Simulation summary

At the transition-state theory on optB88-vdW//r²SCAN+rVV10 level, MoOF4 adsorbed on a full inhibitor layer of butanethiol (bound by BuSH → C4H9* + S* + ½ H2; 2.7 per nm²), less one molecule per cell, on bare W(110) (1.48 nm² cell) (remark: not checked against measurements; with estimated vibrations) shows an activation energy of non-dissociative desorption at 400 °C (Arrhenius) of 3.49 eV, a decadic logarithm of the molecular desorption rate constant in s⁻¹ at 250 °C of -15.2, a decadic logarithm of the molecular desorption rate constant in s⁻¹ at 400 °C of -7.6 and a decadic logarithm of the molecular desorption rate constant in s⁻¹ at 550 °C of -2.9.
According to transition-state theory on r²SCAN+rVV10, (ethylcyclopentadienyl)(pyrrolyl)ruthenium adsorbed on non-crystalline SiO$_2$ with 4.1 surface OH groups per square nanometer (simulation cell cross-section 1.45 nm²) (remark: not checked against measurements; one patch of a glass that a learned potential made; the slab has a lower form) has an activation energy of non-dissociative desorption at 250 °C (Arrhenius) of 1.40 eV, a log10 of the pre-exponential factor for molecular desorption in s⁻¹ at 250 °C of 18.8, a decadic logarithm of the molecular desorption rate constant in s⁻¹ at 150 °C of 2.0, a decadic logarithm of the molecular desorption rate constant in s⁻¹ at 250 °C of 5.2, a decadic logarithm of the molecular desorption rate constant in s⁻¹ at 350 °C of 7.4 and a decadic logarithm of the molecular desorption rate constant in s⁻¹ at 450 °C of 8.9.
According to transition-state theory on r²SCAN+rVV10, H2 adsorbed on a full inhibitor layer of aniline (bound by aniline → C6H6N* + ½ H2; 1.9 per nm²) on clean (0001) surface of ruthenium (simulation cell cross-section 1.57 nm²) (remark: this method missed its lab check on layers' densities and losses) has an activation energy of non-dissociative desorption at 250 °C (Arrhenius) of 0.49 eV, a log10 of the pre-exponential factor for molecular desorption in s⁻¹ at 250 °C of 15.1, a decadic logarithm of the molecular desorption rate constant in s⁻¹ at 150 °C of 9.3, a decadic logarithm of the molecular desorption rate constant in s⁻¹ at 250 °C of 10.4, a decadic logarithm of the molecular desorption rate constant in s⁻¹ at 350 °C of 11.1 and a decadic logarithm of the molecular desorption rate constant in s⁻¹ at 450 °C of 11.7.
According to transition-state theory on rev-vdW-DF2//r²SCAN+rVV10, SnCl4 adsorbed on amorphous Al2O3 with 7.2 OH per nm² (1.11 nm² cell) (remark: not checked against measurements; one patch of a glass that a learned potential made; the slab has a lower form) has an activation energy of non-dissociative desorption at 250 °C (Arrhenius) of 1.13 eV, a decadic logarithm of the molecular desorption rate constant in s⁻¹ at 150 °C of 4.3, a decadic logarithm of the molecular desorption rate constant in s⁻¹ at 250 °C of 6.9, a decadic logarithm of the molecular desorption rate constant in s⁻¹ at 350 °C of 8.6 and a decadic logarithm of the molecular desorption rate constant in s⁻¹ at 450 °C of 9.8.
According to transition-state theory on HSE06-D3(BJ)//r²SCAN+rVV10, HfCl4 adsorbed on a full inhibitor layer of butanethiol (bound by BuSH + OH* → C4H9S* + H2O; 2.7 per nm²) on non-crystalline TiO$_2$ with 4.1 surface OH groups per square nanometer (simulation cell cross-section 1.46 nm²) (remark: not checked against measurements; one patch of a glass that a learned potential made; with estimated vibrations) has an activation energy of non-dissociative desorption at 250 °C (Arrhenius) of 2.26 eV, a decadic logarithm of the molecular desorption rate constant in s⁻¹ at 150 °C of -9.1, a decadic logarithm of the molecular desorption rate constant in s⁻¹ at 250 °C of -3.9 and a decadic logarithm of the molecular desorption rate constant in s⁻¹ at 350 °C of -0.5.
At the transition-state theory on rev-vdW-DF2//r²SCAN+rVV10 level, tricarbonyl(trimethylenemethane)ruthenium adsorbed on a full inhibitor layer of 1,2,4-triazole (bound by triazole + NH2* → C2H2N3* + NH3; 3.4 per nm²), less one molecule per cell, on NH$_2$/NH-terminated amorphous Si$_3$N$_4$ (4.3 NH$_2$/nm², 4.3 NH/nm²) (simulation cell cross-section 1.16 nm²) (remark: not checked against measurements; one patch of a glass that a learned potential made; the slab has a lower form; with estimated vibrations) shows an activation energy of non-dissociative desorption at 250 °C (Arrhenius) of 0.58 eV, a decadic logarithm of the molecular desorption rate constant in s⁻¹ at 150 °C of 10.6, a decadic logarithm of the molecular desorption rate constant in s⁻¹ at 250 °C of 11.9 and a decadic logarithm of the molecular desorption rate constant in s⁻¹ at 350 °C of 12.8.
At the transition-state theory on HSE06-D3(BJ)//r²SCAN+rVV10 level, MoO2Cl2 adsorbed on clean a-HfO$_2$ surface (simulation cell cross-section 1.19 nm²) (remark: not checked against measurements; one patch of a glass that a learned potential made) shows an activation energy of non-dissociative desorption at 250 °C (Arrhenius) of 3.12 eV, a decadic logarithm of the molecular desorption rate constant in s⁻¹ at 150 °C of -19.1, a decadic logarithm of the molecular desorption rate constant in s⁻¹ at 250 °C of -12.0, a decadic logarithm of the molecular desorption rate constant in s⁻¹ at 350 °C of -7.2 and a decadic logarithm of the molecular desorption rate constant in s⁻¹ at 450 °C of -3.8.
According to transition-state theory on optB88-vdW//r²SCAN+rVV10, HfCl4 adsorbed on a full inhibitor layer of (dimethylamino)trimethylsilane (bound by SiMe3(NMe2) + H* → SiC3H9* + C2H7N; 3.9 per nm²), less one molecule per cell, on amorphous Ta2O5 with 4.7 OH per nm² (1.27 nm² cell) (remark: not checked against measurements; one patch of a glass that a learned potential made; the slab has a lower form; with estimated vibrations) has an activation energy of non-dissociative desorption at 250 °C (Arrhenius) of 0.80 eV, a decadic logarithm of the molecular desorption rate constant in s⁻¹ at 150 °C of 8.0, a decadic logarithm of the molecular desorption rate constant in s⁻¹ at 250 °C of 9.8 and a decadic logarithm of the molecular desorption rate constant in s⁻¹ at 350 °C of 11.0.
According to transition-state theory on HSE06-D3(BJ)//r²SCAN+rVV10, (cyclopentadienyl)tris(dimethylamido)hafnium adsorbed on AlN(0001) with 0.75 ML NH$_2$ + 0.25 ML NH$_3$ on the surface Al atoms (simulation cell cross-section 1.00 nm²) (remark: not checked against measurements; the polar slab has an unscreened field) has an activation energy of non-dissociative desorption at 250 °C (Arrhenius) of 0.72 eV, a decadic logarithm of the molecular desorption rate constant in s⁻¹ at 150 °C of 10.5 and a decadic logarithm of the molecular desorption rate constant in s⁻¹ at 250 °C of 12.2.
According to transition-state theory on r²SCAN+rVV10, tetrakis(tert-butoxo)hafnium adsorbed on a full inhibitor layer of ethanol (bound by EtOH → C2H5O* + ½ H2; 4.7 per nm²) on clean (111) surface of copper (simulation cell cross-section 1.48 nm²) (remark: not checked against measurements; the inhibitors move aside, over an unknown barrier; with estimated vibrations) has an activation energy of non-dissociative desorption at 250 °C (Arrhenius) of 0.81 eV, a log10 of the pre-exponential factor for molecular desorption in s⁻¹ at 250 °C of 20.8, a decadic logarithm of the molecular desorption rate constant in s⁻¹ at 150 °C of 11.1 and a decadic logarithm of the molecular desorption rate constant in s⁻¹ at 250 °C of 13.0.
According to transition-state theory on r²SCAN+rVV10, PH3 adsorbed on dimerized Si(100)-(2×1) surface saturated with one Cl atom per dimer atom (simulation cell cross-section 1.18 nm²) (remark: not checked against measurements) has an activation energy of non-dissociative desorption at 250 °C (Arrhenius) of 0.03 eV, a log10 of the pre-exponential factor for molecular desorption in s⁻¹ at 250 °C of 13.3, a decadic logarithm of the molecular desorption rate constant in s⁻¹ at 150 °C of 12.9, a decadic logarithm of the molecular desorption rate constant in s⁻¹ at 250 °C of 13.0, a decadic logarithm of the molecular desorption rate constant in s⁻¹ at 350 °C of 13.0 and a decadic logarithm of the molecular desorption rate constant in s⁻¹ at 450 °C of 13.0.
According to transition-state theory on HSE06-D3(BJ)//r²SCAN+rVV10, RuO4 adsorbed on OH-terminated a-WO$_3$ (4.1 OH/nm²) as a model for tungsten native oxide (simulation cell cross-section 1.46 nm²) (remark: not checked against measurements; one patch of a glass that a learned potential made) has an activation energy of non-dissociative desorption at 250 °C (Arrhenius) of 0.46 eV, a decadic logarithm of the molecular desorption rate constant in s⁻¹ at 150 °C of 10.1, a decadic logarithm of the molecular desorption rate constant in s⁻¹ at 250 °C of 11.2, a decadic logarithm of the molecular desorption rate constant in s⁻¹ at 350 °C of 11.9 and a decadic logarithm of the molecular desorption rate constant in s⁻¹ at 450 °C of 12.4.
At the transition-state theory on optB88-vdW//r²SCAN+rVV10 level, tetrakis(dimethylamido)hafnium adsorbed on a full inhibitor layer of aniline (bound by aniline → C6H6N* + H*; 4.5 per nm²), less one molecule per cell, on bare C54-phase TiSi$_2$(001) (simulation cell cross-section 1.57 nm²) (remark: not checked against measurements; other bonds change too; the slab has a lower form; with estimated vibrations) shows an activation energy of non-dissociative desorption at 250 °C (Arrhenius) of 1.08 eV, a decadic logarithm of the molecular desorption rate constant in s⁻¹ at 150 °C of 6.2, a decadic logarithm of the molecular desorption rate constant in s⁻¹ at 250 °C of 8.7 and a decadic logarithm of the molecular desorption rate constant in s⁻¹ at 350 °C of 10.3.
According to transition-state theory on r²SCAN+rVV10, H2O adsorbed on a full inhibitor layer of acetic acid (bound by AcOH + OH* → C2H3O2* + H2O; 4.5 per nm²) on hydroxylated monoclinic ZrO$_2$ ($\bar{1}$11) surface with a bridging OH density of 4.5 nm⁻² (simulation cell cross-section 1.33 nm²) (remark: this method missed its lab check on layers' densities and losses) has an activation energy of non-dissociative desorption at 250 °C (Arrhenius) of 1.12 eV, a log10 of the pre-exponential factor for molecular desorption in s⁻¹ at 250 °C of 16.4, a decadic logarithm of the molecular desorption rate constant in s⁻¹ at 150 °C of 3.1, a decadic logarithm of the molecular desorption rate constant in s⁻¹ at 250 °C of 5.6, a decadic logarithm of the molecular desorption rate constant in s⁻¹ at 350 °C of 7.3 and a decadic logarithm of the molecular desorption rate constant in s⁻¹ at 450 °C of 8.6.
According to transition-state theory on rev-vdW-DF2//r²SCAN+rVV10, tricarbonyl(trimethylenemethane)ruthenium adsorbed on a full inhibitor layer of 3-hexyne (bound by hexyne + H* → C6H11*; 2.8 per nm²), less one molecule per cell, on Cu$_2$O(100) slab with 5.6 bridge-bonded OH per nm² (native Cu oxide model) (simulation cell cross-section 1.43 nm²) (remark: not checked against measurements; with estimated vibrations) has an activation energy of non-dissociative desorption at 250 °C (Arrhenius) of 0.55 eV, a decadic logarithm of the molecular desorption rate constant in s⁻¹ at 150 °C of 11.0, a decadic logarithm of the molecular desorption rate constant in s⁻¹ at 250 °C of 12.3 and a decadic logarithm of the molecular desorption rate constant in s⁻¹ at 350 °C of 13.1.